{"formula": "FeNi3Si2", "sg": "P-3m1, #164", "case": "at 3 GPa", "xc": "PBE", "lattice parameter a [Å]": 3.878, "lattice constant c [Å]": 4.973, "D_calc [g/cm3]": 7.385, "average nearest-neighbor distance ⟨dNN⟩ [Å]": 2.330, "minimum first-shell coordination distance d_min of Ni [Å]": 2.251, "longest center-to-vertex distance in the Ni coordination polyhedron [Å]": 2.626}